First-principles data

A neutral Te monovacancy (next to 4 Ca and 2 Pb) in CaPbTe2 in P4/mmm, #123 (32-atom simulation cell) was studied in PBE (remark: doubtful: the moment doesn't fit the electron count, so bands are partly filled on this k-mesh), where its net spin moment of the cell equals 0.500 μB and its largest spin moment on one atom equals 0.040 μB.

Within r²SCAN, the (11-20) surface of NiAs-type PtBi in P63/mmc (4.4 Å film) (remark: doubtful) is found to have a density of states within about 0.2 eV of the Fermi level of 0.441 states/eV per atom.

Within PBE+D3(BJ), a freestanding sheet of Nb2SSe7Ta2 in Cm, #8 (number of layers: 2) (remark: doubtful) is found to have a work function of 4.87 eV.

A neutral Te monovacancy in Mo2S2SeTe in P3m1, #156 (pure-element reservoirs, 24-atom supercell) was studied in MACE-MPA-0+D3(BJ) (machine-learned potential), where its formation energy equals 1.52 eV.

The (11-20) surface of GaBNP in R3m (9.6 Å film) was studied in AM05, where its computed smallest direct gap equals 0.865 eV.

A neutral N monovacancy (site 2 of 5) in HfN5TiZr3 in R3m, #160 (pure-element reservoirs, 40-atom supercell) was studied in PBEsol (remark: doubtful: it includes the strain energy of another functional's geometry), where its formation energy equals 3.43 eV.

A Te-on-Cl substitution (next to 3 Mo) in Cl2MoP2W in P3m1, #156 (substituted fraction x = 1/8) was studied in LDA (remark: doubtful: it includes the strain energy of another functional's geometry), where its substitution energy equals 1.77 eV.

Within MACE-MPA-0 (machine-learned potential), magnesium metasilicate (MgSiO3) in R3c, #161 is found to have a lowest optical phonon at the zone centre (negative if imaginary) of 260.5 cm⁻¹.